First-principles data

Ge3Si3N8 (P-6), +2.4% biaxial strain in the (11-20) plane; GGA-PBE; cell parameter along the c axis: 3.099 Å; mass density: 4.071 g/cm3; mean nearest-neighbour distance: 1.795 Å; minimum first-shell distance around Ge: 1.859 Å; longest Ge bond length in the first coordination shell: 1.897 Å; ε_zz (z normal to the (11-20) plane): -1.871 %
AlSi2O6 (C222), -2% (001) biaxial strain; GGA-PBEsol; average volume per atom: 14.9 A^3/atom